| crystal | symmetry | case | functional | strain-induced change in total energy [meV/atom] | average in-plane stress (σxx + σyy)/2 (tensile > 0) [GPa] |
|---|---|---|---|---|---|
| MgCd2Zn2O5 | R3m | +2% biaxial strain in the (10-10) plane, other dimensions held | GGA-PBEsol | 8.929 | 5.135 |